First-principles data

## interstitial B at the Σ3 (111)[11̄0] STGB in CsCl-structured NiAl, 7.04 solute atoms per nm²
r2SCAN results
remark: the solute changed the boundary's structure
nearest-neighbor B-Ni distance (shortest): 2.03 angstrom
nearest-neighbor B-Al distance (shortest): 2.17 angstrom
q_Bader(B solute): -1.39 e
GB expansion along the plane normal, referenced to the clean GB: 0.28 angstrom

## NiSi (space group Pnma), bound B–vacancy pair, with the vacancy on the Si site,, B next to 6 Ni and 2 Si
r2SCAN results
shortest B-Ni interatomic distance: 2.07 angstrom
shortest B-Si interatomic distance: 2.58 angstrom
off-center displacement of B from the vacancy at the nearest ideal Si site: 0.11 angstrom